DFT results

When Cd3S2Se [P-3m1] (+1.5% biaxial strain in the (10-10) plane, other dimensions held) is calculated with PBE, the computed band gap is 0.00 eV.